First-principles data

At the r²SCAN level, PtAu7In2 in C2/m (treated as non-magnetic) shows a ΔHf of -0.15 eV atom⁻¹. According to r²SCAN, NbP2O7 in P-1 has a ΔHf of -2.48 eV atom⁻¹. At the BEEF-vdW level, LiAgMnS2 in I2_12_12_1 shows a ΔHf of -0.73 eV atom⁻¹. According to HSEsol, AgAuBr4 in P-1 has a ΔHf of -0.29 eV atom⁻¹.